We ran LDA on In2AlSb3 (P3m1, no. 156) and found that its average volume per atom is 31.9 Å3/atom. We ran PBEsol on RbKNa2S2 (P4mm) and found that its average volume per atom is 26.3 Å3/atom. We ran AM05+U on Ba2IrZnO6 (Fm-3m) (at 12 GPa) (remark: not the ground state; doubtful) and found that its average volume per atom is 11.8 Å3/atom. When Cu2HgGeTe2SSe (Cm, no. 8) (+1.2% uniaxial deformation along [001]) is calculated with r2SCAN, the average volume per atom is 25.1 Å3/atom. We ran PET-OMat-S (machine-learned potential) on SnPSe (Immm) and found that its average volume per atom is 29.0 Å3/atom. We ran HSE06 on La4Ni2Zn2BC (I4/mmm, no. 139) and found that its average volume per atom is 21.8 Å3/atom. We ran PBEsol on Cu2AlGaSe4 (I-4) and found that its average volume per atom is 21.4 Å3/atom. When TaAuNi2 (I4/mmm, no. 139) is calculated with MACE-MPA-0 (machine-learned potential), the average volume per atom is 14.3 Å3/atom. We ran PBEsol on LiTlZrF6 (P312, no. 149) (under biaxial strain of +1.5% in the (0001) plane) and found that its average volume per atom is 17.3 Å3/atom. When Cd3Zn3S5Te (P3m1, no. 156) is calculated with SevenNet-0 (machine-learned potential), the average volume per atom is 24.4 Å3/atom. We ran HSE06 on MgAg2Al2 (C2/m, no. 12) (at a pressure of 3 GPa) and found that its average volume per atom is 17.1 Å3/atom. We ran LDA on CaScLi2Ga2 (P-3m1, no. 164) and found that its average volume per atom is 19.4 Å3/atom.